First-principles data

With r²SCAN, we obtain for an In atom (bonded to 6 O; 3.66 Å from the defect) at an O vacancy holding one H (charge +1; as H on metal; the missing O was bonded to 2 In and 1 Ga; nearest metals Ga at 1.9 Å, In at 2.2 Å, In at 2.4 Å, Ga at 3.0 Å and Ga at 3.4 Å) in non-crystalline In-Ga oxide of metal composition In:Ga = 1:2 (remark: not checked against measurements; a learned potential made the glass; without the cell's charged background, about 0.2 eV higher per unit of positive charge; with the core hole its sign may differ) an initial-state In 1s core-level shift (CLS) from the mean In binding energy in the defect-free film of 0.28 eV and a defect-induced initial-state shift in the In 1s binding energy of the same atom of -0.23 eV. Calculations on an In atom (bonded to 5 O; 3.07 Å from the defect) at interstitial H (charge -1; as H on metal; nearest metals In at 1.8 Å, In at 2.0 Å, Ga at 3.0 Å, Ga at 3.0 Å and In at 3.1 Å) in amorphous InGaZnO4 with r²SCAN (remark: not checked against measurements; a learned potential made the glass; usually not the lowest form at this charge; includes a lasting rearrangement of the glass; without the cell's charged background, about 0.2 eV higher per unit of positive charge; with the core hole its sign may differ) yield an initial-state In 1s core-level shift (CLS) from the mean In binding energy in the defect-free film of -0.01 eV and a defect-induced initial-state shift in the In 1s binding energy of the same atom of -0.08 eV. Calculations on an In atom (bonded to 6 O; 2.92 Å from the defect) at interstitial H (charge -1; as a hydroxyl; nearest metals In at 2.5 Å, In at 2.7 Å, Zn at 2.8 Å, Zn at 2.8 Å and In at 2.9 Å) in amorphous oxide with a metal composition of In:Ga:Zn = 2:1:1 with r²SCAN (remark: not checked against measurements; a learned potential made the glass; the structure isn't a minimum in HSE06; metals trap two of the electrons, and in HSE06 such forms are almost never as stable as charge +1; includes a lasting rearrangement of the glass; without the cell's charged background, about 0.2 eV higher per unit of positive charge; with the core hole its sign may differ) yield an initial-state In 1s core-level shift (CLS) from the mean In binding energy in the defect-free film of 0.12 eV and a defect-induced initial-state shift in the In 1s binding energy of the same atom of 0.30 eV. Calculations on an In atom (bonded to 6 O; to 5 O without the defect; 2.69 Å from the defect) at interstitial H (charge -1; as a hydroxyl; nearest metals In at 2.7 Å, In at 2.7 Å, In at 2.7 Å, In at 2.8 Å and In at 2.9 Å) in non-crystalline In-Ga oxide of metal composition In:Ga = 3:1 with r²SCAN (remark: not checked against measurements; a learned potential made the glass; it may ionize in a larger cell; metals trap two of the electrons, and in HSE06 such forms are almost never as stable as charge +1; without the cell's charged background, about 0.2 eV higher per unit of positive charge; with the core hole its sign may differ) yield an initial-state In 1s core-level shift (CLS) from the mean In binding energy in the defect-free film of -0.34 eV and a defect-induced initial-state shift in the In 1s binding energy of the same atom of -0.38 eV. Calculations on an In atom (bonded to 5 O; 3.88 Å from the defect) at interstitial H (charge -1; as H on metal; nearest metals Ga at 1.5 Å, Zn at 2.5 Å, In at 2.5 Å, Ga at 3.0 Å and Zn at 3.4 Å) in amorphous oxide with a metal composition of In:Ga:Zn = 1:3:2 with r²SCAN (remark: not checked against measurements; a learned potential made the glass; usually not the lowest form at this charge; without the cell's charged background, about 0.2 eV higher per unit of positive charge; with the core hole its sign may differ) yield an initial-state In 1s core-level shift (CLS) from the mean In binding energy in the defect-free film of -0.35 eV and a defect-induced initial-state shift in the In 1s binding energy of the same atom of -0.54 eV. With r²SCAN, we obtain for an In atom (bonded to 5 O; 2.91 Å from the defect) at an O vacancy holding two H (charge 0; as two H on metals; the missing O was bonded to 3 In and 1 Zn; nearest metals Zn at 1.9 Å, In at 2.1 Å, In at 2.2 Å, In at 2.7 Å and Zn at 3.2 Å) in non-crystalline In-Zn oxide of metal composition In:Zn = 1:1 (remark: not checked against measurements; a learned potential made the glass; with the core hole its sign may differ) an initial-state In 1s core-level shift (CLS) from the mean In binding energy in the defect-free film of -0.19 eV and a defect-induced initial-state shift in the In 1s binding energy of the same atom of 0.06 eV. With r²SCAN, we obtain for an In atom (bonded to 5 O; 3.40 Å from the defect) at an O vacancy holding two H (charge 0; as two H on metals; the missing O was bonded to 1 Ga and 3 Zn; nearest metals Zn at 1.7 Å, Zn at 1.9 Å, Zn at 1.9 Å, Ga at 2.4 Å and In at 3.5 Å) in amorphous In-Ga-Zn oxide (In:Ga:Zn = 1:2:1) (remark: not checked against measurements; a learned potential made the glass; includes a lasting rearrangement of the glass; with the core hole its sign may differ) an initial-state In 1s core-level shift (CLS) from the mean In binding energy in the defect-free film of 0.04 eV and a defect-induced initial-state shift in the In 1s binding energy of the same atom of -0.06 eV. With r²SCAN, we obtain for an In atom (bonded to 6 O; to 5 O without the defect; 3.53 Å from the defect) at interstitial H (charge -1; as a hydroxyl; nearest metals Zn at 2.3 Å, Ga at 2.5 Å, In at 2.7 Å, In at 2.7 Å and In at 2.7 Å) in amorphous oxide with a metal composition of In:Ga:Zn = 3:2:1 (remark: not checked against measurements; a learned potential made the glass; it may ionize in a larger cell; metals trap two of the electrons, and in HSE06 such forms are almost never as stable as charge +1; includes a lasting rearrangement of the glass; without the cell's charged background, about 0.2 eV higher per unit of positive charge; with the core hole its sign may differ) an initial-state In 1s core-level shift (CLS) from the mean In binding energy in the defect-free film of -0.28 eV and a defect-induced initial-state shift in the In 1s binding energy of the same atom of -0.16 eV. Calculations on an In atom (with a share of the trapped electrons; neighbours O at 2.08, 2.12, 2.17 and 2.17 Å; nearest metal Ga at 2.77 Å; 2.55 Å from the defect) at an O vacancy holding one H (charge -1; as H on metal; the missing O was bonded to 1 In and 2 Zn; nearest metals Zn at 1.9 Å, Zn at 1.9 Å, In at 2.5 Å, Zn at 3.0 Å and Ga at 3.1 Å) in amorphous oxide with a metal composition of In:Ga:Zn = 1:1:4 with r²SCAN (remark: not checked against measurements; a learned potential made the glass; metals trap two of the electrons, and in HSE06 such forms are almost never as stable as charge +1; includes a lasting rearrangement of the glass; without the cell's charged background, about 0.2 eV higher per unit of positive charge; with the core hole its sign may differ) yield an initial-state In 1s core-level shift (CLS) from the mean In binding energy in the defect-free film of 0.24 eV and a defect-induced initial-state shift in the In 1s binding energy of the same atom of 0.33 eV. With r²SCAN, we obtain for an In atom (with a share of the trapped electrons; neighbours O at 2.14, 2.14 and 2.29 Å; nearest metal Zn at 2.63 Å; 3.89 Å from the defect) at interstitial H (charge -1; as a hydroxyl; nearest metals Zn at 2.3 Å, Zn at 2.4 Å, In at 2.5 Å, Zn at 2.8 Å and Zn at 3.1 Å) in amorphous oxide with a metal composition of In:Ga:Zn = 1:1:2 (remark: not checked against measurements; a learned potential made the glass; metals trap two of the electrons, and in HSE06 such forms are almost never as stable as charge +1; without the cell's charged background, about 0.2 eV higher per unit of positive charge; with the core hole its sign may differ) an initial-state In 1s core-level shift (CLS) from the mean In binding energy in the defect-free film of 0.33 eV and a defect-induced initial-state shift in the In 1s binding energy of the same atom of 0.02 eV. Calculations on an In atom (bonded to 6 O and 1 H; to 6 O without the defect; 2.33 Å from the defect) at interstitial H (charge -1; as H on metal; nearest metals In at 1.9 Å, In at 2.3 Å, In at 2.7 Å, In at 3.2 Å and Ga at 3.4 Å) in non-crystalline In-Ga oxide of metal composition In:Ga = 1:1 with r²SCAN (remark: not checked against measurements; a learned potential made the glass; usually not the lowest form at this charge; without the cell's charged background, about 0.2 eV higher per unit of positive charge; with the core hole its sign may differ) yield an initial-state In 1s core-level shift (CLS) from the mean In binding energy in the defect-free film of 0.20 eV and a defect-induced initial-state shift in the In 1s binding energy of the same atom of 0.26 eV. With r²SCAN, we obtain for an In atom (bonded to 6 O; 3.99 Å from the defect) at an O vacancy (charge 0; the missing O was bonded to 3 In and 1 Zn; nearest metals In at 1.2 Å, Zn at 2.1 Å, In at 2.3 Å, In at 3.1 Å and In at 3.2 Å) in non-crystalline In-Zn oxide of metal composition In:Zn = 1:2 (remark: not checked against measurements; a learned potential made the glass; the structure isn't a minimum in HSE06; with the core hole its sign may differ) an initial-state In 1s core-level shift (CLS) from the mean In binding energy in the defect-free film of 0.17 eV and a defect-induced initial-state shift in the In 1s binding energy of the same atom of 0.13 eV.